DFT results

Calculations on a surface Hf atom (bonded to 3 O and 4 F, and to O of the adsorbate; 2.2 Å below the adsorbate-free surface's top heavy atom) beside intact adsorbed Mo(CO)6 on fluorinated monoclinic HfO2(-111), with 18.3 F per nm² (coverage 0.76 per nm²) with r²SCAN ΔSCF on r²SCAN+rVV10 geometries (remark: its lab check passed, but had no case like this; the surface is metastable, as it has a lower form; a bond of the surface opens; less sure, as electrons probably drifted into a level that the hole pulls down; less sure for a transition metal in a compound) yield a Hf 4f7/2 binding energy shift relative to the substrate peak of 0.90 eV and a final-state contribution to the Hf 4f7/2 core-level shift relative to the substrate peak of 0.08 eV.
With ωB97M-V//ωB97X-D3(BJ), we obtain for gaseous MnO(OH)2 (name: dihydroxooxomanganese) a ground-state multiplicity of 4.
Calculations on an O atom (bonded to 1 In, 1 Ga and 1 Zn; 2.96 Å from the defect) at an O vacancy holding one H (charge +1; as H on metal; the missing O was bonded to 2 In, 1 Ga and 1 Zn; nearest metals Zn at 2.1 Å, Ga at 2.2 Å, In at 2.6 Å, In at 2.7 Å and Ga at 3.3 Å) in low-density amorphous InGaZnO4 (4.75 g/cm³) with HSE06 on r²SCAN geometries (remark: such values missed their lab check; a learned potential made the glass) yield a ¹⁷O quadrupolar coupling constant C_Q of 4.75 MHz.
With PBEsol, we obtain for InP in No. 216 (in compression along [100], other stresses relaxed) a compressive Cauchy stress at a compressive strain of 0.8% of 0.45 GPa, a compressive Cauchy stress at a compressive strain of 2% of 1.09 GPa, a compressive Cauchy stress at a compressive strain of 4% of 2.05 GPa, a compressive Cauchy stress at a compressive strain of 6% of 2.89 GPa, a compressive Cauchy stress at a compressive strain of 8% of 3.63 GPa and a compressive Cauchy stress at a compressive strain of 10% of 4.24 GPa.
With ωB97X-D3(BJ), we obtain for a ligand-exchange intermediate for HfF4(g) + Al(CH3)3(g) → Hf(CH3)F3(g) + Al(CH3)2F(g) (singlet, with both the old and the new bonds) a d(Al–F) for the bond formed by the reaction of 1.80 Å and a Mayer bond order of the Al–F bond formed in the reaction of 0.59.
Calculations on C11b MoSi2 with Cl substituted on Si sites at the (112)[1-10] symmetric tilt grain boundary (most stable site, one solute atom per 0.82 nm²) with r2SCAN yield a smallest Cl-Si spacing around the Cl solute of 2.17 Å, a smallest Cl-Mo spacing around the Cl solute of 2.49 Å, a Bader charge of the Cl solute of -0.90 e and a V_Vor(Cl solute) of 15.4 Å³.
Calculations on anti-site disordering in NiAl in No. 221 (long-range order parameter 0.00, where 1 is ordered and 0 random, atoms at rest, averaged over directions) with LDA + Kubo-Greenwood on PBEsol geometries (remark: not checked against measurements; the lattice partly rebuilt itself on relaxing; a cell changed shape, which a film might not allow) yield a ρ0 of 86.5 μΩ cm.
With r²SCAN+rVV10, we obtain for the reaction Ru(dmbd)(CO)3 → C9H9O3Ru* + H* (by C-H scission, on the surface's metal atoms; Ru(dmbd)(CO)3 = tricarbonyl(2,3-dimethylbutadiene)ruthenium) on (2×2) oxygen-covered Ru(0001) surface (¼ ML in threefold hcp sites) (1.01 nm² cell) (remark: this method missed its lab check on barriers) an ETS − EIS, with the adsorbed state as initial state (IS) of 1.79 eV and a TS energy relative to separated reactants of -1.94 eV.
With rev-vdW-DF2 on r²SCAN+rVV10 geometries, we obtain for the reaction B-O + HCl → B-Cl + H-O of one molecule with one B-O bond in Si28B6P4O75 model of BPSG with three B and two P for every 14 Si (at one 1.37 Å bond picked for a low transition state, with the attacked B bonded to 3 O, and the leaving O to 1 B and 1 Si at an angle of 127° to the bond) (remark: the same calculation in r2SCAN+rVV10 missed its lab check on reaction energies; the glass is a bond-switching model; the attacked bond doesn't fully break) a ΔE_rxn (vs. free molecule + empty glass, negative = favourable) of 0.13 eV.
Calculations on an O atom (bonded to 1 Ga and 3 Zn; 2.68 Å from the defect) at an O vacancy (charge 0; the missing O was bonded to 1 Ga and 2 Zn; nearest metals Zn at 1.4 Å, Ga at 1.5 Å, Zn at 2.2 Å, Ga at 3.2 Å and Ga at 3.5 Å) in gallium zinc oxide (amorphous, 1 Ga per 2 Zn) with r2SCAN (remark: not checked against measurements; a learned potential made the glass; with the core hole its sign may differ) yield a ΔEB(O 1s, initial state) with respect to the pristine-film O average of 0.22 eV and an O 1s BE shift (initial state only, same atom, defective minus pristine) of 0.21 eV.
With r2SCAN, we obtain for S on O's site in MgO in Fm-3m (net spin 1 μB at charge +1 and 0 μB at charge 0) (remark: from an extrapolated curve; such barriers missed their lab check, and real ones can be far lower) a classical barrier to hole trapping by the defect in charge state 0, from configuration-coordinate curves of 0.12 eV and a Marcus barrier for valence-band hole capture by the 0 charge state of 0.13 eV.
With a collision-limit estimate on ωB97M-V//PBE0-D3(BJ), we obtain for the gas-phase reaction MoOBr3 → MoBr3 + O (remark: not checked against measurements) a log10 of the upper-bound first-order rate constant (s⁻¹) in the high-pressure limit at 200 °C of -46.0, a log10 of the upper-bound first-order rate constant (s⁻¹) in the high-pressure limit at 300 °C of -35.1 and a log10 of the upper-bound first-order rate constant (s⁻¹) in the high-pressure limit at 400 °C of -27.4.
Calculations on Mg on Si's site next to interstitial O in beta-Si3N4 in P63/m (charge -2, atom: N with 1 O at 1.51 Å, 2 Si at 1.71 Å and 1 Mg at 2.02 Å, 1.5 Å from the defect) with HSE06 ΔSCF on r²SCAN geometries (remark: such values missed their lab check) yield a nitrogen 1s core-electron binding energy minus its value at the same site in the defect-free lattice of 0.04 eV and a N 1s XPS chemical shift vs. the mean of all nitrogen sites in the defect-free crystal of 0.14 eV.
With r²SCAN+rVV10//rev-vdW-DF2, we obtain for POF3 adsorbed on Mo(110) (remark: the same calculation in rev-vdW-DF2 missed its lab check on binding energies) an adsorption Gibbs free energy ΔG_ads(T, p) at T = 200 °C and p = 10 Pa, harmonic approximation of -0.69 eV, an adsorption Gibbs free energy ΔG_ads(T, p) at T = 300 °C and p = 10 Pa, harmonic approximation of -0.44 eV and an adsorption Gibbs free energy ΔG_ads(T, p) at T = 400 °C and p = 10 Pa, harmonic approximation of -0.20 eV.
Calculations on layered hexagonal (held flat) AlN with Mg on 16.7% of the cation sites and Ta on 8.33% of the cation sites (clamped to the wurtzite phase's (0001) plane at -2% biaxial strain, one quasi-random Al36Mg8Ta4N48 cell) with HSE06 on r²SCAN+rVV10 geometries (remark: this method missed its lab check) yield a theoretical energy band gap (counting any defect levels) of 1.50 eV.
Calculations on gaseous PbI2⁻ (doublet, anion of: lead diiodide) with ωB97X-D3(BJ) yield a harmonic normal-mode frequency no. 1 of 3 counted from the lowest of 38 cm^-1, a harmonic normal-mode frequency no. 2 of 3 counted from the lowest of 141 cm^-1 and a harmonic normal-mode frequency no. 3 of 3 counted from the lowest of 149 cm^-1.
Calculations on wurtzite GaN with Gd on 8.33% of the cation sites ((0001) film at -2% biaxial strain, one quasi-random Ga44Gd4N48 cell, uniform polarization reversal through the layered hexagonal structure) with r²SCAN+rVV10 (remark: 4f levels left out) yield a transition-state cell volume normalized per cation site of 24.56 Å³, an axial ratio c/a of the saddle-point configuration of 1.780 and a theoretical energy band gap (at the transition state) of 2.07 eV.
With ωB97M-V//ωB97X-D3(BJ), we obtain for the gas-phase dissociation SiH2(OtBu)⁻ → SiH(OtBu) + H⁻ (remark: not checked against measurements) an E_diss at 0 K of 2.74 eV.
With PBEsol ΔSCF on r²SCAN+rVV10 geometries, we obtain for a Si atom (bonded to 2 Cl, and to O of the surface) of intact adsorbed SiCl2 on amorphous Al2O3 with 7.2 OH groups/nm² (coverage 0.90 per nm²) (remark: not checked against measurements; one small patch, and a learned potential made the glass; the surface is metastable, as it has a lower form; at best metastable, as a reacted form is lower; a bond of the surface opens) a Si 2p3/2 chemical shift referenced to the silicon atom bonded to 2 Cl in the free SiCl2 molecule of -2.64 eV.
With r²SCAN-D4//ωB97X-D3(BJ), we obtain for the gas-phase dissociation P(iPr)Cl2 → PCl2 + iPr (remark: not checked against measurements) a ΔE_diss(0 K) of 2.47 eV.
Calculations on the gas-phase ion-pair formation e⁻ + ScCl3(SMe2) → ScCl3⁻ + Me2S⁺ + e⁻ with ωB97M-V//ωB97X-D3(BJ) (remark: not checked against measurements) yield a thermochemical reaction threshold ΔE(0 K) of 7.97 eV.
With r²SCAN-D4//ωB97X-D3(BJ), we obtain for the product complex for the gas-phase ligand-exchange reaction MoBr4 + AlH(CH3)2 → MoHBr3 + Al(CH3)2Br (triplet) (remark: not checked against measurements) a ΔH(298 K) relative to separated reactants of -119.3 kJ mol⁻¹.
Calculations on the gas-phase dissociation SbH2Et⁻ → SbH2 + C2H5⁻ with ωB97M-V//ωB97X-D3(BJ) (remark: not checked against measurements; the ion is at best metastable) yield an E_diss at 0 K of 1.75 eV.
Calculations on kingstonite (Rh3S4) (r2SCAN structure, axes c < a < b) with LAK + Boltzmann transport with a constant mean free path (remark: not checked against measurements) yield a Δρ⊥/ρ0 (orbital, averaged over three axes, Bλ = 100 T·nm) of 0.80 %, a Δρ⊥/ρ0 (orbital, averaged over three axes, Bλ = 1000 T·nm) of 28 %, an ordinary (orbital) longitudinal magnetoresistance averaged over three axes at a field–mean-free-path product of 100 T nm of 0.44 % and an ordinary (orbital) longitudinal magnetoresistance averaged over three axes at a field–mean-free-path product of 1000 T nm of 19 %.
Calculations on an O atom (of a hydroxyl; neighbours In at 2.21 Å (which has 6 O), In at 2.33 Å (6 O), In at 2.44 Å (5 O); H at 1.005 Å; 1.01 Å from the defect) at interstitial H (charge +1; as a hydroxyl; nearest metals In at 2.5 Å, In at 2.6 Å, In at 2.7 Å, In at 2.7 Å and In at 3.0 Å) in amorphous In-Ga-Zn oxide (In:Ga:Zn = 5:1:3) (1 eV broadening, energy scale calibrated to ZnO's measured peak) with r²SCAN with half a core hole (remark: not checked against measurements; a learned potential made the glass) yield a cross section at the 1st of 2 maxima in the O K-edge NEXAFS spectrum of 0.99 Mb and a σ_peak (O K-edge, 2nd of 2 peaks) of 1.41 Mb.
Calculations on an As_2O≡Ga• centre near the interface of Al2O3 on Ga-terminated GaAs(001) (0.8 Å into the GaAs from interface 1, the upper cation-terminated (001) face of GaAs against Al2O3, total charge 0, reaction: Ga-H + H′2 → Ga-H′ + HH′) with RPBE (remark: one path at one site in one model; the start was held apart, and is no minimum; not checked against measurements) yield a reaction energy (negative = exothermic) of -0.96 eV.
With PBE0-D3(BJ)//ωB97X-D3(BJ), we obtain for the gas-phase dissociation Ta(O)H → TaO + H (remark: not checked against measurements; a ground state's spin is unsure) a ΔE_diss(0 K) of 2.66 eV.
With rev-vdW-DF2, we obtain for cyclo[CCHCHCHCH] adsorbed on Al/Sc-terminated Al3Sc(111) precovered with 10.3 N per nm² (1.16 nm² cell) (remark: the surface itself rearranges; may include a further rebuilding of the surface) an adsorbate-induced work function change of -0.11 eV and a highest-frequency harmonic mode of the adsorbate of 3131 cm^-1.
Calculations on an O atom (bonded to 3 In and 1 Ga at 1.88 to 2.35 Å) (the lower in coupling of 2 such) in indium gallium oxide (amorphous, 2 In per 1 Ga) (defect-free, quenched sample 2) with LAK on r²SCAN geometries (remark: such values missed their lab check; a learned potential made the glass) yield a ¹⁷O quadrupolar coupling constant C_Q of -1.54 MHz.
With r²SCAN-D4//ωB97X-D3(BJ), we obtain for WCl2Br → WCl2 + Br (gas phase) (remark: not checked against measurements; a ground state's spin is unsure) a ΔE_diss(0 K) of 3.91 eV.
Calculations on the etch step (*O)SiF3 + CHF3(g) → *OCHF2 + SiF4(g) (CHF3 breaking the last Si-O back bond; once the site has reacted with 2 HF) on hydroxylated α-cristobalite SiO2(101) (4.9 OH/nm², single silanols) (1.63 nm² cell) with r²SCAN+rVV10 yield a theoretical band gap of the thin slab before the reaction step, including surface states of 6.63 eV, a theoretical band gap of the thin slab at the transition state, including surface states of 2.45 eV and a theoretical band gap Eg of the thin slab after reaction (surface states included, any gas-phase product removed) of 6.67 eV.
With LAK on r²SCAN geometries, we obtain for an O atom (bonded to 2 In and 2 Zn; 3.49 Å from the defect) at an O vacancy holding one H (charge +1; as H on metal; the missing O was bonded to 3 In and 1 Zn; nearest metals In at 2.1 Å, In at 2.2 Å, Zn at 2.4 Å, In at 2.8 Å and In at 3.4 Å) in amorphous indium gallium zinc oxide with an atomic ratio of In:Ga:Zn = 10:1:1 (remark: such values missed their lab check; a learned potential made the glass) a ¹⁷O quadrupolar coupling constant C_Q of 1.80 MHz.